InScYN3 (I4mm) was studied in SevenNet-0 (machine-learned potential), where its lowest q = 0 optical phonon frequency ν_opt (minus sign if imaginary) equals 115.7 cm-1.
NiCoMn (P3m1) was studied in MEAM (force field), where its lowest q = 0 optical phonon frequency ν_opt (minus sign if imaginary) equals 113.7 cm-1.
AlNiCo (P3m1) was studied in MACE-MPA-0 (machine-learned potential), where its lowest q = 0 optical phonon frequency ν_opt (minus sign if imaginary) equals 111.5 cm-1.
Within MACE-MPA-0 (machine-learned potential), AgAuIn2O4 (P-6m2) is found to have a lowest q = 0 optical phonon frequency ν_opt (minus sign if imaginary) of 39.14 cm-1.